Simulation summary

We ran r2SCAN on BaAu$_2$Ga$_5$ in Immm and found that its formation enthalpy is -0.4 eV atom⁻¹.
We ran r²SCAN+U on CuHgMn$_2$O$_6$ in C2/m and found that its formation enthalpy is -1.3 eV atom⁻¹.
We ran r2SCAN on K2CdSn in Cmcm and found that its formation enthalpy is -0.3 eV atom⁻¹.
When La$_4$MgPd in F-43m is calculated with r2SCAN, the formation enthalpy is -0.3 eV atom⁻¹.
When Ba$_2$Fe$_2$As$_2$N in C2/m is calculated with r2SCAN, the formation enthalpy is -0.9 eV atom⁻¹.
We ran r2SCAN on Rb5Nb3OF18 in I4cm and found that its formation enthalpy is -3.4 eV atom⁻¹.
When SrCuIrO$_6$ in C2 is calculated with r2SCAN, the formation enthalpy is -1.2 eV atom⁻¹.
When Hf$_3$ZrC$_2$Sb$_2$ in P3m1 is calculated with r2SCAN, the formation enthalpy is -0.8 eV atom⁻¹.
When AgInPoSe in I2$_1$2$_1$2$_1$ is calculated with r²SCAN+rVV10, the formation enthalpy is -0.3 eV atom⁻¹.
When TiNb$_5$ in Cmmm is calculated with r2SCAN, the formation enthalpy is 0.0 eV atom⁻¹.
We ran r²SCAN+rVV10 on Ba$_3$Pd$_4$Bi$_2$Sb$_2$ in P-3m1 and found that its formation enthalpy is -0.8 eV atom⁻¹.
We ran r²SCAN+rVV10 on Ba$_3$CuAg in C2/m and found that its formation enthalpy is -0.1 eV atom⁻¹.
We ran r²SCAN+rVV10 on Cs$_3$KAu$_2$H$_6$ in P-3m1 and found that its formation enthalpy is -0.3 eV atom⁻¹.
When K3GaS3 in C2/m is calculated with r²SCAN+rVV10, the formation enthalpy is -1.3 eV atom⁻¹.
When Ba$_2$AuIn$_4$Sn$_3$ in P-4m2 is calculated with r2SCAN, the formation enthalpy is -0.5 eV atom⁻¹.
We ran r2SCAN on Hf$_4$ZnGe in P4/mcc and found that its formation enthalpy is -0.4 eV atom⁻¹.